First-principles data

Crystal	Case	Theory	Remark	Core-level Ti 2p3/2 binding-energy shift (relative to the substrate's own line) [eV]
TiN(111), with a full layer of NH in the places of the next N	surface Ti atom (bonded to 3 N, and to 2 O of the adsorbate; 0.9 Å above the adsorbate-free surface's top heavy atom) beside intact adsorbed RuO4, coverage 1.08 per nm²	RPBE ΔSCF on r²SCAN+rVV10 geometries	its lab check passed, but had no case like this; an idealized termination; a bond of the surface opens	0.80
bare C54-TiSi2(001)	surface Ti atom (bonded to 8 Si, and to N of the adsorbate; 0.1 Å below the adsorbate-free surface's top heavy atom) beside intact adsorbed NH, coverage 0.64 per nm²	RPBE ΔSCF on r²SCAN+rVV10 geometries	its lab check passed, but had no case like this; the thin slab distorts; the surface is metastable, as it has a lower form	0.43
anatase TiO2(001) hydroxylated to 4.7 terminal OH groups/nm²	surface Ti atom (bonded to 6 O, and to O of the adsorbate; 3.9 Å below the adsorbate-free surface's top heavy atom) beside adsorbed atomic O, areal coverage of 0.78 per square nanometer	PBEsol ΔSCF on r²SCAN+rVV10 geometries	the real surface's full reconstruction is left out; a bond of the surface opens; less sure for a transition metal in a compound	-0.08